Computed values

KLi2F3 in I4/mmm, (100) surface, 9.4 Å film / hybrid DFT (HSE06) / E_surf: 0.4 J m-2
CdHgSTe in No. 160, neutral Te-site vacancy (V_Te) (next to 3 Cd and 1 Hg), 32-atom cell, chemical potentials of the pure elements / hybrid DFT (HSE06) (remark: doubtful: it includes the strain energy of another functional's geometry) / formation energy E_f: 1.6 eV
In5GaSe6 in No. 156, Al incorporated on the In sublattice (Al_In) (site 2 of 5), sublattice concentration 1/20 / r2SCAN+D3(BJ) / cell parameter a: 3.964 Å / c: 25.11 Å / average nearest-neighbor distance at the 4-coordinate dopant site: 2.502 Å / ΔV/V (per-atom volumes): -0.703 %
Ir2Sn3 in C2/c / hybrid DFT (HSE06) (remark: doubtful: it includes the strain energy of another functional's geometry) / formation enthalpy: -0.3 eV/atom
Mg2ZnS2Se(100) surface in No. 36, 17.9 Å slab / r2SCAN+D4 / electron affinity: 2.7 eV
C15 ZrCo2 in No. 227, Hf incorporated on the Zr sublattice (Hf_Zr), sublattice concentration 1/8 / r2SCAN+rVV10 / electronic density of states near the Fermi level (within about 0.4 eV): 1.188 states/eV per atom
16H polytype of CdI2 in No. 186, nanosheet, number of layers: 1 / HSE06+BSE / Eb (lowest direct exciton): 1.141 eV / optical gap (lowest bright exciton): 2.957 eV
Sr2Pd4CuSi3 in No. 115, neutral antisite Cu on the Si sublattice (Cu_Si) (5-fold site), 30-atom cell, chemical potentials of the pure elements / DFT (r2SCAN) / formation energy E_f: 1.1 eV
ZrTi2Ni4Si4 in No. 71 / PET-OMat-S (machine-learned potential) / Voigt–Reuss–Hill shear modulus: 96.32 GPa / E_Hill: 242.1 GPa / highest Gamma-point phonon wavenumber of the calculated cell: 437.0 cm^-1 / energy relative to the composition-weighted average of Ti3Ni4Si4 and Zr3Ni4Si4 in their Immm forms: -24.20 meV/atom / isotropic Poisson ratio (VRH): 0.257 / longitudinal acoustic velocity (polycrystalline average): 6.992 km s⁻¹
MgZn6S3Te4 in No. 8 / DFT (r2SCAN) / cell parameter a: 17.92 Å / cell parameter along the b axis: 12.44 Å / c: 10.12 Å
TaPd3(0001) surface in No. 194, 11.5 Å slab / GAM / electronic density of states near the Fermi level (within about 0.2 eV): 0.587 states/eV per atom
B4PAsSb2(11-20) surface in No. 160, 3.5 Å slab / DFT (LDA) / calculated Eg^dir: 1.384 eV
TiTaAl(10-10) surface in No. 194, 11.8 Å slab / DFT (LDA) / electronic density of states near the Fermi level (within about 0.2 eV): 0.790 states/eV per atom
Ti3Nb3GeSi2 in No. 189 / vdW-DF2 / volume: 17 Å³/atom
CaLaCuSe2Te in No. 63, neutral Ca-site vacancy (V_Ca), 36-atom cell, chemical potentials of the pure elements / PET-MAD-S 1.6 (machine-learned potential) / formation energy E_f: 4.6 eV
LiB6C in No. 38, neutral B-site vacancy (V_B) (site 2 of 5), 64-atom cell, chemical potentials of the pure elements / DFT (r2SCAN) / formation energy E_f: 5.4 eV
cubic elpasolite Cs2KInCl6(110) surface, 7.7 Å slab / PET-OMat-S (machine-learned potential) / E_surf: 0.1 J m-2
SrTcO3 in No. 74, neutral O-site vacancy (V_O) (5-fold site), 30-atom host supercell / DFT-PBEsol / electronic density of states near the Fermi level (within about 0.4 eV): 0.485 states/eV per atom
BaTiH4 in No. 166 / HISS (remark: doubtful: the cell's symmetry or starting geometry may have kept it from a lower structure) / electronic density of states near the Fermi level (within about 0.4 eV): 0.287 states/eV per atom
Nb3Al5 in P4/mmm, Fe substituting for Al (next to 6 Al and 6 Nb), 1 in 20 / DFT (r2SCAN) / cell parameter a: 3.942 Å / c: 8.319 Å / average nearest-neighbor distance at the 12-coordinate dopant site: 2.804 Å / ΔV/V (per-atom volumes): -0.543 %
TaMo10 in C2/m, (100) surface, 11.2 Å film / DFT-PBEsol / electronic density of states near the Fermi level (within about 0.2 eV): 0.787 states/eV per atom
SrSn2Se3(010) surface in No. 26, 11.0 Å slab / MS1 (remark: doubtful: it includes the strain energy of another functional's geometry) / E_surf: 0.3 J m-2
Y4GeBi2Te in P2/m, neutral Bi-on-Ge antisite, 32-atom cell, from the pure elements / DFT (r2SCAN) / formation energy E_f: -0.4 eV
Sc6Ga2O in No. 225, neutral N in an interstitial position (N_i), 36-atom cell, chemical potentials of the pure elements / vdW-DF3-opt2 (remark: doubtful: it includes the strain energy of another functional's geometry) / formation energy E_f: -5.3 eV